At the LDA level, Sc7Co2Se2 [Imm2] (remark: doubtful: it includes the strain energy of another functional's geometry) shows a formation enthalpy of -0.8 eV/atom.